Simulation summary

La6SiSe2S3 (11-2) [#12], outermost layer La6SiSe2S3, subsurface La6SiSe2S3 by r²SCAN+rVV10 -> La surface-atom displacement along the outward normal, referenced to the slab center -0.15 Å, Se surface-atom displacement along the outward normal, referenced to the slab center 0.11 Å, S surface-atom displacement along the outward normal, referenced to the slab center 0.04 Å, Si surface-atom displacement along the outward normal, referenced to the slab center 0.06 Å
Sc3GaO6 [#148], native O interstitial (O_i) by DFT-HSE06 (remark: further charges may be stable) -> (1+/0) CTL above the VBM 0.94 eV, (1+/0) CTL below the CBM 5.32 eV, (0/2-) CTL above the VBM 2.90 eV, (0/2-) CTL below the CBM 3.36 eV
stannite Ag2CdSnS4, interstitial H (H_i) by DFT-HSE06 (remark: further charges may be stable) -> (1+/1-) CTL above the VBM 1.27 eV, (1+/1-) CTL below the CBM 0.04 eV
Ta2O5 [#8], Ta-site Hf (Hf_Ta), position 2a, x/a = 0.48, y/b = 0, z/c = 0.45 by r²SCAN with HSE06 band edges -> (0/1-) CTL above the VBM 0.91 eV, (0/1-) CTL below the CBM 3.73 eV
VO3 [C2/m], (001) surface, ending in half a plane of O over half a plane of O and 2 O, from the bulk band edges by r²SCAN+rVV10 -> VBM depth below vacuum 7.55 eV
TmPtSi (100) [#62], outermost layer Si, subsurface Pt by DFT-r2SCAN -> work function φ 5.01 eV
RbS3 [#14], vacancy-mediated Rb self-diffusion, ion charge: 1, path: the easiest by r²SCAN+rVV10 on a learned potential's paths -> activation energy for migration 0.43 eV
Ca5Pt4Au [P4/mmm], (110) surface, ending in Ca5Pt4Au over Ca5Pt4Au by DFT-r2SCAN -> work function φ 3.11 eV
Pb0.75Mn0.25S [#225], random solid solution by r²SCAN+rVV10 -> volume per atom 24.1 A^3/atom
Ag2BeGeS4 [#82], Ge-on-Be antisite defect (Ge_Be) by r²SCAN with HSE06 band edges (remark: further charges may be stable) -> 300 K emission peak width (FWHM) for capture of a CBM electron by the +2 charge state 0.45 eV
Ca2CoWO6 (001) [#14], outermost layer half a plane of Ca2O2, subsurface 2 O by r²SCAN+U -> surface energy γ 1.36 J m⁻²
monoclinic HfO2, Ba–Al defect pair (Ba_Hf–Al_Hf) by DFT-HSE06 (remark: the host may rearrange around Al_Hf–Ba_Hf(0); the host may rearrange around Al_Hf(+1); the host may rearrange around Ba_Hf(+1); a lower state of Ba_Hf(+1) may be missing) -> binding energy (positive = bound) for Fermi level at the host's own trapped hole's level 1.06 eV
BN0.969P0.031 [#216], random solid solution by DFT-r2SCAN -> enthalpy of formation -1.22 eV per atom
eta-Mn3N2, dilute N-site O (O_N) by DFT-r2SCAN -> solution energy E_sol at solute saturation 0.42 eV, ΔV on adding the solute 2.0 Å³ per solute atom
trigonal Te [#152], self-localized electron by r²SCAN+rVV10 (remark: no self-trapped carrier was found) -> self-trapping energy 0.00 eV
SrCa2O3 [#164], vacant Ca site (Va_Ca) by r²SCAN with HSE06 band edges -> 300 K emission peak width (FWHM) for capture of a CBM electron by the -1 charge state 0.60 eV
Ba2Cu2O3 [#12], neutral vacant Cu site (Va_Cu), under copper-rich conditions by DFT-r2SCAN -> E_f (unrelaxed) 2.02 eV, change in net magnetic moment 1 Bohr magnetons
2H delafossite AgAlO2, vacant Al site (Va_Al) by r²SCAN with HSE06 band edges (remark: further charges may be stable) -> E_ZPL (electron capture, initial charge -2) 1.32 eV, relaxation energy E_rel (electron capture, initial charge -2) 0.31 eV, average phonon energy ⟨ħω⟩ for electron trapping at a defect of charge -2 67 meV, S (Huang–Rhys, lower bound) for e⁻ capture at q = -2 4.7, classical electron capture barrier for charge state -2 0.80 eV, emission peak energy for radiative electron capture in charge state -2 1.00 eV
ordered CuAlTe1.5S0.5 [#5], Al-site Si (Si_Al) by r²SCAN+rVV10 with HSE06 band edges -> zero-phonon line (ZPL) for hole capture at q = 0 1.38 eV, reorganization energy for hole capture by the q = 0 defect 0.35 eV, average phonon energy for hole capture in charge state 0 24 meV, lower limit of the Huang-Rhys parameter for hole capture at q = 0 14.6, classical activation barrier to radiationless hole capture at a centre of charge 0 0.75 eV, free-to-bound emission peak (radiative hole capture, initial q = 0) 1.03 eV
R-Nb2O5 [#12], vacant O site (Va_O), Wyckoff site 4i, x = 0.15, y = 0, z = 0.51 by DD-RSH-CAM (remark: further charges may be stable) -> (2+/1+) CTL above the VBM 4.13 eV, (2+/1+) CTL below the CBM 0.90 eV
Ba2TiSnO6 [#225], O-site N (N_O), in the growth limit that most favours this defect by r²SCAN with HSE06 band edges -> midgap formation energy 2.52 eV
YCoC [P42/mmc], (001) surface, ending in Y over CoC by DFT-r2SCAN -> work function φ 3.32 eV
BaV2O6 [C222], O vacancy, site 8l at 0.17 0.0 0.7 by r²SCAN with HSE06 band edges (remark: further charges may be stable) -> number of unpaired electrons in the +2 charge state 0.00, number of unpaired electrons in the +1 charge state 1
Cu2SiSe1.5S1.5 [Cc], random alloy by DFT-r2SCAN -> mixing energy per atom (ΔE_mix) 9.0 meV atom⁻¹, interaction parameter Ω 0.072 eV per shared site, crystallographic density Dx 4.69 g/cm³, relative volume deviation from Vegard's law -0.1 %